Simulation summary

GeIBr [C2/m, monoclinic] by LDA => mean electron mass 0.31 electron masses
Sr₄Ru₂CoNiSi₄ [Aem2, orthorhombic] by r2SCAN => density 4.476 g/cm³, mean distance to the nearest neighbour 2.605 Å, lattice constant a 8.119 Å, lattice constant b 8.103 Å, lattice constant c 17.65 Å